Computed values

In randomly substituted for Ir in Ir in Fm-3m (2.9 per 100 lattice sites) was studied in r2SCAN on PBEsol geometries, where its N(EF) equals 0.85 states/(eV atom). O atoms dispersed at random in the lattice interstices of TiSi2 in Cmcm (3.0 per 100 lattice sites, begun on the site that a later DFT search found) was studied in DFT-PBEsol, where its N(EF) equals 0.30 states/(eV atom). Within PBEsol on rescaled r2SCAN geometries, an unsupported Ø 1.34 nm nanowire with [0001] axial orientation, made of TaN in P-6m2 (38 atoms per repeat, as Ta19N19) (remark: a lower magnetic state may have been missed) is found to have a N(EF) of 0.419 states/(eV atom). Within r2SCAN on PBEsol geometries, randomly placed Ti atoms on W sites in W in Im-3m (3.0 per 100 lattice sites) is found to have a N(EF) of 0.39 states/(eV atom).